{"formula": "a-Al2O3 (7.2 OH/nm²)", "case": "reaction WF6 → WF5* + F* at a full inhibitor layer of bis(dimethylamino)dimethylsilane (bound by SiMe2(NMe2)2 + H* → SiC4H12N* + C2H7N; 1.8 per nm²), 1.11 nm² surface unit cell", "xc": "rev-vdW-DF2//r²SCAN+rVV10", "remark": "not checked against measurements; a product has no bond to the surface, and might desorb; a surface atom is drawn up, over an unknown barrier; one patch of a glass that a learned potential made; other bonds change too; the slab has a lower form", "energy of the adsorbed products relative to the separated reactants [eV]": -1.97}
{"formula": "h-boron nitride", "case": "iron at an interstitial site (Fe_i)", "xc": "DFT-HSE06", "remark": "a lower state may be missing; this method missed its lab check on levels", "FWHM at 300 K of the luminescence from hole capture by a centre of charge 0 [eV]": 0.54}
{"formula": "the aqueous equilibrium [Ti(H2O)7]⁴⁺ + F⁻ ⇌ [TiF(H2O)5]³⁺ + 2 H2O", "xc": "ωB97M-V/SMD//B3LYP-D4 with 12 explicit outer waters", "remark": "this method missed its lab check; the method's mean absolute error on like measurements is 1.8 log units", "binding constant expressed as log10 K at 25 °C": 16.3, "standard Gibbs free energy change for the reaction at 25 °C [kJ/mol]": -92.8}
{"formula": "wurtzite-structure Zn0.67Mg0.33O with 2.08% cation-site occupancy by zirconium and 2.08% charge-compensating metal-site vacancies", "case": "unstressed single-domain crystal, disorder represented by a single Zn30Mg16ZrO48 quasirandom cell", "xc": "DFT-r2SCAN", "remark": "not checked against measurements", "e33 piezoelectric coefficient [C/m²]": 1.74, "e31 piezoelectric coefficient [C/m²]": -0.56, "e15 piezoelectric coefficient [C/m²]": -0.40, "thin-film piezoelectric stress constant e31,f (clamped) [C/m²]": -1.76}
{"formula": "amorphous In-Ga-Zn oxide (In:Ga:Zn = 5:1:3)", "case": "In atom (bonded to 5 O; 2.66 Å from the defect) at an O vacancy holding one H (charge +1; as H on metal; the missing O was bonded to 3 In and 1 Zn; nearest metals In at 2.0 Å, In at 2.2 Å, Zn at 2.2 Å, In at 2.7 Å and In at 3.5 Å)", "xc": "HSE06 on r²SCAN geometries", "remark": "such values missed their lab check, which had only other elements; a learned potential made the glass", "quadrupole coupling constant C_Q of ¹¹⁵In [MHz]": -47}
{"formula": "aqueous [Co(C4H13N3)(H2O)3]²⁺", "case": "octahedral, quartet, ligand bound by 3 amine N; ligand, in any protonation state: diethylenetriamine", "xc": "B3LYP-D4/C-PCM with no outer waters", "shortest bond length from Co to the ligand's amine N [Å]": 2.137, "longest bond length from Co to the ligand's amine N [Å]": 2.171, "length of the shortest Co–OH₂ bond [Å]": 2.150, "largest Co–Ow bond distance [Å]": 2.204}
{"formula": "zinc blende AlN doped with Hf on 18.8% of cation sites, charge-compensated by cation vacancies on 6.25% of cation sites", "case": "zero stress, one Al36Hf9N48 special quasirandom structure (SQS)", "xc": "DFT-r2SCAN", "remark": "not checked against measurements", "a lattice parameter [Å]": 4.464}
{"formula": "the reaction AlHI* → AlH* + I* on Al-terminated γ-TiAl(110)", "xc": "r²SCAN+rVV10//rev-vdW-DF2", "remark": "the same calculation in rev-vdW-DF2 missed its lab check; the slab's lower magnetic state isn't used", "activation energy from the adsorbed reactant [eV]": 0.20}
{"formula": "NH2/NH-terminated β-Si3N4(0001) (6.0 and 6.0 nm⁻², respectively)", "case": "etch step (*N)2SiF2 + Cl2(g) → (*N)SiClF2 + *NCl (Cl2 breaking the Si-N back bond; once the site has reacted with 1 HF; the site also has a dative bond to *NH2), surface unit cell of 1.50 nm²", "xc": "transition-state theory on HSE06-D3(BJ)//r²SCAN+rVV10", "remark": "r2SCAN+rVV10 missed its lab check on barriers; a higher saddle may lie on the way; a lower path may exist", "log10(rate/s⁻¹) per free site, from the gas at 1 Torr and 25 °C": -16.5, "log10(rate/s⁻¹) per free site, from the gas at 1 Torr and 250 °C": -8.5, "log10(rate/s⁻¹) per free site, from the gas at 1 Torr and 600 °C": -4.1, "log10 k_ads→TS (s⁻¹) at 25 °C, adsorbed state as reactant": -12.4, "log10 k_ads→TS (s⁻¹) at 250 °C, adsorbed state as reactant": -1.8, "log10 k_ads→TS (s⁻¹) at 600 °C, adsorbed state as reactant": 4.0}
{"formula": "CLa3Pb", "sg": "Pm-3m", "case": "r2SCAN-optimized geometry", "xc": "LAK + Boltzmann transport with a constant mean free path", "remark": "not checked against measurements", "Δρ⊥/ρ0 (orbital, averaged over three axes, Bλ = 100 T·nm) [%]": 0.97, "Δρ⊥/ρ0 (orbital, averaged over three axes, Bλ = 1000 T·nm) [%]": 20, "longitudinal orbital MR (three-axis average, field × mean free path = 100 T nm) [%]": 0.23, "longitudinal orbital MR (three-axis average, field × mean free path = 1000 T nm) [%]": 2.5}
{"formula": "polar orthorhombic (Pca21) Hf0.5Zr0.5O2 with Ce on 12.5% of the cation sites", "case": "(001) film at +2% biaxial strain, one quasi-random Hf14Zr14Ce4O64 cell, single domain, axis 1 the long one and 3 along the polarization as counted from fluorite", "xc": "DFT (LDA)", "remark": "not checked against measurements", "elastic stiffness constant C11 [GPa]": 299, "elastic stiffness constant C22 [GPa]": 369, "elastic stiffness constant C33 [GPa]": 341, "elastic stiffness constant C23 [GPa]": 125, "elastic stiffness constant C13 [GPa]": 104, "elastic stiffness constant C12 [GPa]": 109}
{"formula": "gas-phase reaction RuO3 → RuO + O2", "xc": "ωB97M(2)//PBE0-D3(BJ)", "remark": "the same calculation in ωB97M-V missed its lab check on main-group barriers; the saddle lies below the separated products; the products need a change of spin", "one-step enthalpy of activation, 298 K [kJ/mol]": 346.3}
{"formula": "oxidation of the Si–Si bond in the silicon cluster model SiH2(OH)-SiH2F by HO2⁻ in aqueous solution", "case": "with 3 extra water molecules treated explicitly, 1 mol L⁻¹ etchant, oxidation via a multistep mechanism", "xc": "ωB97M-V/SMD//B3LYP-D4", "remark": "this method missed its lab check", "electronic part (gas phase) of the Gibbs activation barrier at 25 °C [kJ/mol]": 25.5, "implicit-solvent correction to the activation free energy at 25 °C [kJ/mol]": 8.7, "ZPE contribution to ΔG‡ at 25 °C [kJ/mol]": -6.6, "thermal enthalpy term ΔH‡_therm of the Gibbs energy of activation at 25 °C [kJ/mol]": -0.1, "ΔG‡ − ΔH‡ at 25 °C (entropic term, −TΔS‡) [kJ/mol]": 0.3}
{"formula": "zb-GaN supercell with Mg substituted at 12.5% of the cation positions and 4.17% of the N positions emptied to compensate", "case": "zero stress, one Ga42Mg6N46 special quasirandom structure (SQS)", "xc": "DFT (LDA)", "remark": "not checked against measurements", "a lattice parameter [Å]": 4.500}
{"formula": "interstitial O in amorphous InGaZnO4 of low density (5.24 g/cm³)", "case": "at a site where it rests at charge 0 as a peroxide ion, with O bonded to Zn at 2.11 Å, In at 2.21 Å, and O bonded to Ga at 1.90 Å, In at 2.25 Å", "xc": "HISS", "remark": "a learned potential made the glass; not checked against measurements, and a related check on crystals missed; one site in one model", "(0/−2) CTL below the CBM [eV]": 1.33, "(0/−2) CTL above the VBM [eV]": 1.89}
{"formula": "a-SiO2 (4.1 OH/nm²)", "case": "reaction O-[C2H6ClSi]* + HfCl4 → O-HfCl3* + [C2H6ClSi]Cl at a full inhibitor layer of dichlorodimethylsilane (bound by SiMe2Cl2 + H* → SiC2H6Cl* + HCl; 2.8 per nm²), less one molecule per cell,, supercell area 1.45 nm², p_gas = 10 Pa", "xc": "transition-state theory on HSE06-D3(BJ)//r²SCAN+rVV10", "remark": "not checked against measurements; one patch of a glass that a learned potential made; the slab has a lower form; with estimated vibrations", "log10 of the site-normalized net reaction rate in s⁻¹ at 150 °C, with competing channels neglected": -15.7, "log10 of the site-normalized net reaction rate in s⁻¹ at 250 °C, with competing channels neglected": -12.8, "log10 of the site-normalized net reaction rate in s⁻¹ at 350 °C, with competing channels neglected": -10.9}
{"formula": "interstitial C at the coincidence interface of CoAl(110) with Si-terminated 3C-SiC(111)", "case": "one solute atom per 0.90 nm², matched at 8:11 surface cells, rotated by 12.4°, SiC strained by 3.1% and -3.3%", "xc": "DFT-r2SCAN", "remark": "this method missed its lab check; an idealized interface, with no sites tried inside the SiC; the host has moments that may be an artifact; may not be fully relaxed; the interface was relaxed in a higher electronic state", "effect of solute on work of separation, per solute atom, Rice-Wang (positive = cohesion-enhancing, negative = embrittling), CoAl-side fracture surface carrying the solute [eV]": -0.18, "change in Griffith work of interfacial separation due to the solute, per unit area, solute on the CoAl free surface after cleavage [J m⁻²]": -0.03}
{"formula": "Ni adatom on a freestanding 2H-WS2 monolayer", "xc": "rev-vdW-DF2", "most stable charge state for EF at midgap [e]": 0.00}
{"formula": "cyclo[CH2CH2CH2CH2CH] adsorbed on N-terminated ε-TaN(10-11)", "xc": "RPBE//rev-vdW-DF2", "remark": "the same calculation in rev-vdW-DF2 missed its lab check", "ΔE_form (ref. CH4(g) and H2(g)) [eV]": 4.40}
{"formula": "CuAu-ordered Ga0.5Al0.5As", "case": "tantalum incorporated on the aluminum sublattice (Ta_Al), alloy with ordered site occupancies", "xc": "DFT-HSE06", "remark": "a charge may not be stable", "upper limit of the stable charge-state range [e]": 2}
{"formula": "the reaction SiH2Cl2* → SiHCl2* + H* on Si-terminated CoSi2(111) precovered with 5.4 SiCl per nm²", "case": "1.12 nm² cell", "xc": "optB88-vdW//rev-vdW-DF2", "remark": "the same calculation in rev-vdW-DF2 missed its lab check on clean surfaces' barriers; the clean surface's value is doubtful", "ΔEa,app (covered − clean), with gas-phase reference states [eV]": 0.24}
{"formula": "silicon", "sg": "Fd-3m", "case": "slip by 1/2[1-10] on the (111) plane, shuffle set, normal strain of −3% (negative = compressive), energies as enthalpies at that constant normal stress", "xc": "DFT-r2SCAN", "modulus of the Burgers vector for this slip [Å]": 3.850}
{"formula": "Si at the symmetric (11-22)[1-100] tilt GB in Ru (hcp)", "case": "boundary loaded with 1.06 solute atoms per nm²", "xc": "DFT-PBEsol", "remark": "the same calculation in r2SCAN missed its lab check", "ΔE_seg of the lowest-energy segregation site vs. the most stable bulk Ru site (negative = favourable) [eV]": -0.35}
{"formula": "gas-phase ion-pair formation e⁻ + Si(NHSiMe3) → Si⁻ + NHSiMe3⁺ (rearranged) + e⁻", "xc": "B2GP-PLYP-D3(BJ)//ωB97X-D3(BJ)", "remark": "not checked against measurements", "thermochemical threshold at 0 K [eV]": 8.95}
{"formula": "rock-salt magnesium oxide", "case": "calcium incorporated on the magnesium sublattice (Ca_Mg), electrically neutral, 1x10^20 defects/cc", "xc": "HSE06 (partly with r²SCAN force constants) + T-matrix and Boltzmann transport", "remark": "the same calculation in r2SCAN missed its lab check", "lattice thermal conductivity (T = 300 K, boundary mean free path Λb = 20 nm) [W/(m K)]": 17.9, "lattice thermal conductivity (T = 300 K, boundary mean free path Λb = 100 nm) [W/(m K)]": 29.0, "lattice thermal conductivity (T = 300 K, boundary mean free path Λb = 1000 nm) [W/(m K)]": 39.6}
{"formula": "CHOH adsorbed on Al-terminated RuAl(100)", "xc": "optB88-vdW//rev-vdW-DF2", "remark": "the same calculation in rev-vdW-DF2 missed its lab check", "ΔEf (vs. CH4(g), H2O(g), H2(g)) [eV]": 1.78}
{"formula": "adsorbed Al(Me-amd)Cl2 on IrAl(110) with Al/Ir termination", "case": "Me-amd: N,N'-dimethylacetamidinate", "xc": "rev-vdW-DF2", "remark": "this method missed its lab check on binding energies", "free energy of adsorption with harmonic vibrational contributions at 200 °C and 10 Pa [eV]": -0.42, "free energy of adsorption with harmonic vibrational contributions at 300 °C and 10 Pa [eV]": -0.07, "free energy of adsorption with harmonic vibrational contributions at 400 °C and 10 Pa [eV]": 0.27}
{"formula": "gaseous CoH(chd)", "case": "name: (1,3-cyclohexadiene)hydridocobalt", "xc": "r²SCAN-D4//ωB97X-D3(BJ)", "remark": "not checked against measurements; a ground state's spin is unsure", "adiabatic electron affinity (EA_a) [eV]": 0.54, "VDE (anion) [eV]": 1.11}
{"formula": "(001)-oriented polar orthorhombic Hf0.5Zr0.5O2 (space group Pca2_1) between short-circuited (110)-oriented tungsten electrodes", "case": "8 cation planes thick, ordered alloy, bcc W strained to fit the film, abrupt single-domain model, polarization counted from cubic fluorite, with 1/6 O removed for each outermost cation at its top interface, polarized away from the top interface", "xc": "RPBE on r²SCAN+rVV10 geometries", "remark": "not checked against measurements", "out-of-plane electric field in the film (negative when opposite to the polarization) [MV/cm]": 1.7}
{"formula": "an isolated pair of neutral Rb and Mo atoms", "case": "lowest electronic state found, relative to the separate atoms", "xc": "scalar-relativistic CCSD(T)", "remark": "not checked against measurements", "interatomic potential energy U(r) at r = 1.6 Å [eV]": 18.06, "interatomic potential energy U(r) at r = 1.8 Å [eV]": 8.504, "interatomic potential energy U(r) at r = 2 Å [eV]": 4.208}
{"formula": "amorphous indium gallium zinc oxide (In:Ga:Zn = 1:1:4 in atomic ratio) with interstitial oxygen", "case": "at a site where it rests at charge 0 as a peroxide ion, with O bonded to Zn at 2.09 Å, Zn at 2.48 Å, In at 2.58 Å, and O bonded to Zn at 2.07 Å, In at 2.20 Å, In at 2.23 Å, Fermi level at the conduction band minimum, against ½O2", "xc": "DFT-r2SCAN", "remark": "a learned potential made the glass; not checked against measurements, and a related check on crystals missed; one site in one model", "formation energy in charge state 0 [eV]": 0.92, "formation energy in charge state -2 [eV]": -0.55}
{"formula": "amorphous multicomponent oxide with In, Ga and Zn cations in a mole ratio of 1:3:6", "case": "Ga atom (bonded to 4 O; to 5 O without the defect; 2.24 Å from the defect) at an O vacancy holding one H (charge -1; as H on metal; the missing O was bonded to 2 Ga and 2 Zn; nearest metals Ga at 1.8 Å, Ga at 2.2 Å, Zn at 2.4 Å, Zn at 2.6 Å and Zn at 2.9 Å)", "xc": "HSE06 on r²SCAN geometries", "remark": "such values missed their lab check; a learned potential made the glass; metals trap two of the electrons, and in HSE06 such forms are almost never as stable as charge +1", "C_Q(⁷¹Ga) [MHz]": 12.2}